## thermal ALD of CoAl on Al/Co-terminated CoAl(110) from Co(tmeda)Cl2, then AlH3(N(CH3)3), doses: 10 Pa for 2 s then 100 Pa for 10 s, with 5 s purges, tmeda: tetramethylethylenediamine
a mean-field microkinetic model on r2SCAN+rVV10//rev-vdW-DF2 (worse than guessing on published processes) results
remark: this model missed its lab check; the model has no sink for the precursor's carbon, so any that stays limits growth; the slab's lower magnetic state isn't used; the cycles deposit an excess of the co-reactant's metal, with solid AlN favoured; the co-reactant alone keeps depositing its own metal
net number of Al atoms deposited per unit area per cycle at 400 °C: 410000 atoms/nm²
net number of Co atoms deposited per unit area per cycle at 400 °C: 0.0063 atoms/nm²

## thermal ALD of Ni2Al3 on Al-terminated Ni2Al3(10-11) from NiCp2, then Al(CH3)3, then H2, doses: 10 Pa for 2 s then 100 Pa for 10 s then 100 Pa for 10 s, with 5 s purges
a mean-field microkinetic model on RPBE//rev-vdW-DF2 (worse than guessing on published processes) results
remark: this model missed its lab check; the model has no sink for the precursor's carbon, so any that stays limits growth; the cycles deposit an excess of the co-reactant's metal, with solid C favoured; the co-reactant alone keeps depositing its own metal
net number of Al atoms deposited per unit area per cycle at 400 °C: 27 atoms/nm²
net number of Ni atoms deposited per unit area per cycle at 400 °C: 0.00 atoms/nm²